Compound & Symmetry & Case & Method & Remark & Result \\
\hline
triclinic GaAgGeSeS3 & P1, no. 1 & using the NaGaGeSeS3 cell parameters & hybrid DFT (HSE06) & - & calculated lowest direct band-gap energy E$_{dir}$ 2.680 eV \\
BaZn2GaSi & I4mm & - & PET-OMat-S (machine-learned potential) & - & V/N 21.7 Å³ per atom \\
Na$_2$TiTeO$_6$ & R3 & -2.4% biaxial (0001) strain at constant perpendicular cell length & MACE-MPA-0 (machine-learned potential) & without LO-TO splitting & highest Γ-point phonon frequency 691 cm-1 \\
Zr5Ga & Cmmm & - & SOGGA11 & - & V/N 21.9 Å³ per atom \\